First-principles data

| Formula | Symmetry | Case | measured | Theory | Remark | Result |
|---|---|---|---|---|---|---|
| cubic perovskite SrTiO$_{3}$ | - | - | band gap = 3.2 eV (bulk) | vdW-DF-C09 | - | theoretical E$_{g}$ 1.8 eV |
| orthorhombic Al2 In1 Sb3 | Imm2 | (100) face, thickness t = 4.4 Å | - | GGA-PBEsol | - | specific surface energy 0.5 J m⁻² |
| rock-salt LiCl | Fm-3m | (110) surface, 20.0 Å film | - | RPBE | doubtful: it includes the strain energy of another functional's geometry | specific surface energy 0.3 J m⁻² |
| orthorhombic ordered Hf$_{0.5}$Ti$_{0.5}$N | Pmmn | neutral Hf-on-Ti antisite, 32-atom host supercell | - | r²SCAN | - | density of states within about 0.4 eV of the Fermi energy 0.335 states/eV per atom |